DFT results

Crystal & Space group & Case & Method & Volume [Å³ per atom] \\
\hline
NbWTi2O8 & P2/m & +1% biaxial strain in the (010) plane & DFT-PBE & 11 \\
B2NP & Cm, #8 & [001] axis strained uniaxially by +2.4% & PBE+D3(BJ) & 10 \\